Computed values

NiCo₅ (P6̄2m, No. 189); DFT (PBEsol) (remark: without LO-TO splitting); ω_max(Γ) 303 cm⁻¹